Relaxed structures from a DFT study of Cl on C's site in SiC (P63mc); 4H polytype

They can include metastable forms, forms that only their symmetry keeps from distorting, and reference structures, such as a clean host or a free molecule. Many lattices were held, and may come from another functional. Learned potentials proposed many of the starting structures, and made any amorphous part.

A supercell with the defect (47 C, 1 Cl and 48 Si atoms, charge +1), relaxed in r2SCAN:
96
Lattice="9.2337 5.3311 0 -9.2337 5.3311 0 0 5.3311 10.0772" pbc="T T T"
Si 1.537 2.671 0.007
Si -6.108 5.314 0.007
Si -3.042 5.341 0.031
Si -0.032 5.342 0.028
Si 3.033 5.315 0.008
Si -4.643 7.966 0.006
Si -1.539 7.993 0.008
Si 1.568 7.969 0.006
Si 4.616 8 0.008
Si 5.833 5.142 0.129
Si 0.316 10.48 0.126
Si -1.537 3.333 0.242
C -1.542 2.64 1.949
C 1.535 2.664 1.892
C -6.153 5.33 1.892
C 3.076 5.328 1.893
C 6.141 5.323 1.914
C -3.11 5.357 1.917
C 0.031 5.358 1.914
C -4.627 7.996 1.893
C -1.539 7.998 1.891
C 1.547 7.998 1.893
C 4.618 7.994 1.891
C 0.014 10.653 1.913
Si 0.004 1.779 2.53
Si -4.617 4.449 2.524
Si 1.542 4.449 2.523
Si 4.587 4.426 2.541
Si -1.54 4.475 2.472
Si -6.158 7.1 2.526
Si -3.093 7.112 2.524
Si 0.016 7.114 2.526
Si 3.078 7.099 2.524
Si 6.151 7.111 2.533
Si -1.537 9.767 2.518
Si 1.569 9.759 2.542
C 1.551 4.433 4.414
C -1.536 4.453 4.401
C -6.156 7.101 4.416
C -3.078 7.116 4.414
C 0.001 7.116 4.415
C 3.078 7.101 4.415
C 6.151 7.107 4.418
C -4.618 9.769 4.423
C -1.537 9.789 4.402
C 1.544 9.77 4.423
C 4.609 9.764 4.414
C 0.006 12.438 4.417
Si -3.088 5.323 4.988
Si 0.013 5.324 4.989
Si 3.08 5.33 5.041
Si -7.691 7.991 5.039
Si -4.622 7.994 5.036
Si -1.538 8.019 4.999
Si 1.545 7.994 5.036
Si 4.614 7.991 5.04
Si 7.696 8.007 5.019
Si -3.08 10.668 5.039
Si 0.004 10.669 5.038
Si 3.078 10.661 5.042
C 0.018 5.323 6.905
C -4.62 7.993 6.923
C -1.538 8.013 6.907
C 1.544 7.993 6.922
C 4.615 7.994 6.927
C -6.153 10.658 6.928
C -3.075 10.66 6.923
C -0.002 10.661 6.922
C 3.076 10.659 6.929
C 6.139 10.654 6.904
C -1.538 13.334 6.915
C 1.541 13.325 6.928
Si -1.539 6.218 7.22
Si 1.554 6.224 7.546
Si 6.153 8.871 7.541
Si 4.601 11.555 7.546
Si 0.003 14.202 7.542
Si -6.156 8.883 7.558
Si -3.094 8.889 7.552
Si 0.016 8.89 7.551
Si 3.077 8.883 7.559
Si -4.613 11.549 7.562
Si 1.535 11.55 7.563
Si -1.539 11.558 7.552
C 1.569 6.221 9.448
C -3.129 8.895 9.427
C 0.053 8.901 9.423
C 6.142 8.855 9.445
C -1.538 11.59 9.434
C 4.585 11.551 9.448
C 0.014 14.19 9.446
Cl -1.543 6.231 9.462
C -6.149 8.88 9.453
C 3.07 8.879 9.453
C -4.606 11.549 9.453
C 1.528 11.553 9.455

A supercell with the defect (47 C, 1 Cl and 48 Si atoms, charge +1), relaxed in HSE06:
96
Lattice="9.2337 5.3311 0 -9.2337 5.3311 0 0 5.3311 10.0772" pbc="T T T"
Si -4.618 2.669 0.008
Si 1.538 2.672 0.007
Si -6.108 5.315 0.006
Si -3.044 5.342 0.03
Si -0.03 5.343 0.027
Si 3.032 5.315 0.007
Si -4.643 7.966 0.006
Si -1.539 7.992 0.007
Si 1.569 7.969 0.006
Si 5.832 5.142 0.128
Si 0.316 10.481 0.126
Si -1.537 3.333 0.242
C 1.535 2.664 1.892
C -6.154 5.33 1.892
C 3.076 5.328 1.892
C 6.141 5.323 1.914
C -3.11 5.356 1.917
C 0.03 5.357 1.914
C -4.627 7.997 1.893
C -1.539 7.997 1.892
C 1.547 7.999 1.893
C 4.618 7.994 1.892
C 0.015 10.653 1.913
C -1.542 2.641 1.951
Si 0.005 1.78 2.53
Si -4.617 4.448 2.523
Si 1.542 4.449 2.523
Si 4.586 4.426 2.543
Si -1.54 4.475 2.475
Si -6.158 7.1 2.526
Si -3.093 7.111 2.524
Si 0.016 7.114 2.526
Si 3.078 7.099 2.524
Si 6.151 7.111 2.533
Si -1.538 9.767 2.518
Si 1.57 9.758 2.543
C 1.551 4.432 4.414
C -1.536 4.453 4.403
C -6.155 7.101 4.416
C -3.078 7.116 4.415
C 0.001 7.116 4.416
C 3.078 7.101 4.415
C 6.151 7.107 4.418
C -4.618 9.769 4.424
C -1.537 9.79 4.402
C 1.543 9.77 4.424
C 4.608 9.763 4.414
C 0.006 12.438 4.417
Si -3.089 5.323 4.988
Si 0.013 5.323 4.988
Si 3.079 5.329 5.041
Si -7.69 7.991 5.039
Si -4.622 7.994 5.036
Si -1.538 8.02 4.999
Si 1.545 7.994 5.036
Si 4.613 7.991 5.039
Si 7.696 8.007 5.019
Si -3.08 10.668 5.038
Si 0.004 10.669 5.038
Si 3.078 10.66 5.041
C 0.019 5.323 6.905
C -4.621 7.993 6.923
C -1.538 8.013 6.907
C 1.544 7.993 6.922
C 4.615 7.994 6.927
C -6.153 10.658 6.929
C -3.075 10.66 6.923
C -0.002 10.661 6.922
C 3.075 10.659 6.929
C 6.138 10.654 6.904
C -1.538 13.334 6.915
C 1.542 13.325 6.928
Si -1.539 6.218 7.218
Si 1.555 6.224 7.546
Si 6.153 8.871 7.541
Si 4.601 11.555 7.546
Si 0.003 14.202 7.542
Si -6.156 8.883 7.558
Si -3.094 8.889 7.552
Si 0.016 8.891 7.552
Si 3.077 8.883 7.558
Si -4.613 11.549 7.562
Si -1.539 11.558 7.552
Si 1.534 11.55 7.562
C 1.57 6.221 9.448
C -3.129 8.896 9.427
C 0.053 8.902 9.424
C 6.141 8.855 9.445
C -1.538 11.589 9.435
C 4.585 11.551 9.448
C 0.015 14.19 9.446
Cl -1.543 6.229 9.461
C -6.149 8.881 9.453
C 3.071 8.879 9.453
C -4.606 11.55 9.453
C 1.529 11.554 9.454

A supercell with the defect (47 C, 1 Cl and 48 Si atoms, charge +1), relaxed in PBEsol:
96
Lattice="9.2337 5.3311 0 -9.2337 5.3311 0 0 5.3311 10.0772" pbc="T T T"
Si 1.544 2.672 0.008
Si -6.122 5.314 0.009
Si 3.048 5.316 0.013
Si -3.076 5.364 0.015
Si 0.002 5.362 0.012
Si -4.643 7.981 0.01
Si -1.54 7.991 0.008
Si 1.57 7.982 0.008
Si 4.611 8.002 0.01
Si 0.364 10.453 0.149
Si -1.534 3.189 0.182
Si 5.754 5.092 0.165
C -1.542 2.666 1.936
C 1.537 2.665 1.892
C -6.15 5.333 1.893
C -3.089 5.344 1.9
C 0.01 5.345 1.898
C 3.069 5.333 1.897
C 6.15 5.333 1.93
C -4.625 7.991 1.896
C -1.54 8.001 1.892
C 1.543 7.994 1.894
C 4.617 7.996 1.892
C 0.009 10.66 1.925
Si 0.006 1.779 2.528
Si -4.614 4.45 2.519
Si 4.588 4.43 2.53
Si -1.54 4.476 2.515
Si 1.541 4.45 2.519
Si -6.154 7.099 2.528
Si -3.089 7.109 2.519
Si 0.011 7.112 2.522
Si 3.075 7.099 2.525
Si 6.15 7.112 2.534
Si -1.536 9.776 2.521
Si 1.567 9.761 2.533
C 1.549 4.434 4.41
C -1.536 4.451 4.413
C -6.157 7.103 4.417
C -3.078 7.114 4.413
C 0.001 7.113 4.414
C 3.08 7.104 4.416
C 6.153 7.11 4.417
C -4.619 9.769 4.42
C -1.536 9.787 4.407
C 1.546 9.77 4.42
C 4.611 9.766 4.41
C 0.004 12.441 4.414
Si -3.092 5.327 4.997
Si 0.017 5.327 4.997
Si 3.081 5.33 5.037
Si -7.691 7.993 5.038
Si -4.622 7.997 5.032
Si -1.538 8.017 4.999
Si 1.546 7.996 5.032
Si 4.614 7.994 5.038
Si 7.696 8 5.025
Si -3.082 10.667 5.034
Si 0.006 10.667 5.033
Si 3.078 10.662 5.039
C 0.02 5.323 6.909
C -4.618 7.997 6.922
C -1.538 8.018 6.91
C 1.542 7.996 6.921
C 4.615 7.997 6.925
C -6.154 10.661 6.925
C -3.077 10.664 6.923
C 0 10.665 6.921
C 3.078 10.661 6.927
C 6.138 10.654 6.909
C -1.537 13.33 6.916
C 1.542 13.328 6.926
Si -1.538 6.221 7.235
Si 1.555 6.228 7.547
Si -3.093 8.895 7.547
Si 0.016 8.896 7.545
Si 6.155 8.87 7.544
Si 4.603 11.56 7.549
Si 0.003 14.202 7.544
Si -6.155 8.886 7.556
Si 3.077 8.886 7.557
Si -4.617 11.553 7.558
Si -1.538 11.555 7.553
Si 1.538 11.553 7.559
C 1.574 6.234 9.442
C 6.151 8.84 9.436
C -6.146 8.883 9.448
C -3.117 8.91 9.438
C 0.045 8.916 9.433
C 3.068 8.882 9.449
C -1.538 11.568 9.446
C 4.58 11.569 9.443
C 0.007 14.18 9.44
Cl -1.548 6.233 9.476
C -4.619 11.555 9.452
C 1.537 11.558 9.452

A supercell with the defect (47 C, 1 Cl and 48 Si atoms, charge +1), relaxed in RPBE:
96
Lattice="9.2337 5.3311 0 -9.2337 5.3311 0 0 5.3311 10.0772" pbc="T T T"
Si 1.543 2.672 0.008
Si -6.121 5.314 0.009
Si 3.046 5.316 0.012
Si -3.069 5.359 0.017
Si -0.004 5.358 0.015
Si -4.642 7.979 0.009
Si -1.54 7.991 0.008
Si 1.569 7.98 0.008
Si 4.611 8.002 0.01
Si 0.358 10.456 0.146
Si -1.535 3.233 0.2
Si 5.769 5.102 0.158
C -1.542 2.659 1.941
C 1.537 2.665 1.892
C -6.15 5.333 1.893
C -3.094 5.346 1.904
C 0.015 5.347 1.902
C 3.071 5.332 1.896
C 6.149 5.331 1.928
C -4.625 7.991 1.895
C -1.54 8 1.892
C 1.544 7.994 1.894
C 4.617 7.995 1.892
C 0.009 10.659 1.923
Si 0.006 1.778 2.53
Si -4.615 4.449 2.521
Si 1.541 4.45 2.52
Si 4.589 4.429 2.531
Si -1.54 4.475 2.507
Si -6.155 7.099 2.528
Si -3.09 7.11 2.521
Si 0.012 7.112 2.523
Si 3.075 7.099 2.525
Si 6.15 7.111 2.535
Si -1.536 9.774 2.521
Si 1.567 9.76 2.534
C 1.549 4.434 4.411
C -1.536 4.451 4.41
C -6.157 7.103 4.416
C -3.078 7.114 4.413
C 0.001 7.114 4.414
C 3.08 7.103 4.415
C 6.152 7.11 4.418
C -4.619 9.769 4.42
C -1.537 9.788 4.406
C 1.545 9.77 4.42
C 4.61 9.766 4.411
C 0.004 12.44 4.415
Si -3.091 5.327 4.996
Si 0.016 5.326 4.996
Si 3.081 5.33 5.038
Si -7.691 7.993 5.038
Si -4.622 7.997 5.032
Si -1.538 8.017 5
Si 1.546 7.996 5.032
Si 4.614 7.993 5.038
Si 7.696 8.001 5.023
Si -3.082 10.667 5.035
Si 0.006 10.668 5.034
Si 3.078 10.662 5.039
C 0.02 5.322 6.909
C -4.618 7.996 6.921
C -1.538 8.018 6.91
C 1.542 7.995 6.921
C 4.615 7.996 6.926
C -6.154 10.66 6.926
C -3.076 10.663 6.923
C 0 10.664 6.922
C 3.077 10.66 6.927
C 6.137 10.653 6.909
C -1.537 13.331 6.915
C 1.542 13.327 6.926
Si -1.538 6.22 7.232
Si 1.555 6.227 7.546
Si -3.093 8.893 7.548
Si 0.016 8.895 7.546
Si 6.154 8.87 7.543
Si 4.602 11.559 7.548
Si 0.003 14.201 7.543
Si -6.155 8.885 7.556
Si 3.077 8.885 7.557
Si -4.616 11.552 7.559
Si -1.538 11.556 7.553
Si 1.538 11.553 7.56
C 1.573 6.233 9.442
C 6.15 8.843 9.437
C -6.147 8.882 9.448
C -3.122 8.906 9.434
C 0.048 8.911 9.43
C 3.068 8.881 9.449
C -1.538 11.572 9.443
C 4.581 11.567 9.443
C 0.007 14.181 9.44
Cl -1.546 6.234 9.474
C -4.616 11.554 9.452
C 1.536 11.557 9.453
